1. Pd2SeTeS2 (P1): rVV10 (remark: doubtful: the cell and its end members may not have kept one structure) Pd2SeS3–Pd2SeTe3 mixing energy (P21 endmembers as reference) 30.02 meV/atom